{"compound": "PtPdCa2H8", "space_group": "C2/m, monoclinic", "method": "DFT (PBEsol)", "remark": "doubtful", "electron effective mass m* [m0]": 0.26}
{"compound": "Sc2MnRu2Sn", "space_group": "C2/m", "method": "DFT (r2SCAN)", "electronic density of states near the Fermi level (within about 0.4 eV) [states/eV per atom]": 0.369, "spin polarization near the Fermi level [%]": -6.03, "Γ-point frequency of the computational cell's topmost phonon branch [1/cm]": 290.0, "largest on-site spin moment [Bohr magnetons]": 3.755, "excess enthalpy over a mechanical mixture of P-3m1 Sc2Ru3Sn and P-3m1 Sc2Mn3Sn [meV per atom]": -58.08}
{"compound": "SrLi2Te2", "space_group": "I4/mmm", "method": "vdW-DF3-opt2", "theoretical band gap [eV]": 1.66}
{"compound": "tin ditelluride (SnTe2)", "space_group": "R-3m, rhombohedral", "method": "r²SCAN+D3(BJ)", "electronic density of states near the Fermi level (within about 0.2 eV) [states/eV per atom]": 0.533, "mean carrier speed at the Fermi energy [10⁵ m/s]": 5.030}
{"compound": "ordered HfSi0.5Ge0.5", "space_group": "Amm2, orthorhombic", "system": "on the lattice of Ti2SiGe", "method": "DFT (r2SCAN)", "electronic density of states near the Fermi level (within about 0.2 eV) [states/eV per atom]": 0.202, "direction-averaged ω_p [eV]": 3.793, "ρ_0λ averaged over transport directions [10⁻¹⁶ Ω m²]": 24.95}
{"compound": "AgNaF2", "space_group": "R-3m, rhombohedral", "method": "PET-MAD-S 1.6+D3(BJ) (machine-learned potential)", "single-crystal elastic constant C11 [GPa]": 45.41, "single-crystal elastic constant C12 [GPa]": 25.92, "single-crystal elastic constant C13 [GPa]": 38.37, "single-crystal elastic constant C33 [GPa]": 170.2, "single-crystal elastic constant C44 [GPa]": -4.37}
{"compound": "OsYGe3", "space_group": "I4mm, tetragonal", "method": "vdW-DF3-opt1", "mean atomic volume [Å3/atom]": 19.0}
{"compound": "anti-CdI2-type dititanium oxide", "system": "+2% uniaxial strain along [1-100]", "method": "DFT (PBEsol)", "electronic density of states near the Fermi level (within about 0.2 eV) [states/eV per atom]": 0.364, "mean carrier speed at the Fermi energy [10⁵ m/s]": 3.587, "strain energy per atom [meV per atom]": 3.866, "tension-positive uniaxial stress [GPa]": 5.238}